DFT results

Within PBE, Ge2ZrTiO8 (P2, monoclinic) (+1.5% biaxial strain in the (001) plane, other dimensions held) (remark: doubtful) is found to have a hole effective mass (harmonic mean over directions) of 3.334 m_0.

Within mBJ, Sc2O2Se (I4/mmm, tetragonal) (at 5 GPa) is found to have a hole effective mass (harmonic mean over directions) of 0.532 m_0.

InGa2Al2Sb5 (Imm2, orthorhombic) was studied in PBEsol (remark: doubtful: the gap is so narrow that the bands may be inverted), where its hole effective mass (harmonic mean over directions) equals 0.062 m_0.

Within LAK, InScZnO4 (R3m) (+3% uniaxial strain along [1-100]) is found to have a hole effective mass (harmonic mean over directions) of 2.094 m_0, an E_strain of 5.329 meV per atom and a uniaxial stress (tension positive) of 4.637 GPa.

Within LDA, Ga2PAs (Cmm2) (-2% uniaxial strain along [100]) is found to have a hole effective mass (harmonic mean over directions) of 0.140 m_0.

Within LDA, InGa3N4 (Pm, monoclinic) (+2% uniaxial strain along [010]) is found to have a hole effective mass (harmonic mean over directions) of 0.279 m_0.

Within PBEsol+U, CaPbHfTiO6 (P-42c, tetragonal) (remark: doubtful) is found to have a hole effective mass (harmonic mean over directions) of 1.177 m_0.

Cd3Ga2SnO8 (Cm, monoclinic) (+1.2% biaxial strain in the (001) plane) was studied in r²SCAN+rVV10 (remark: doubtful), where its hole effective mass (harmonic mean over directions) equals 2.293 m_0.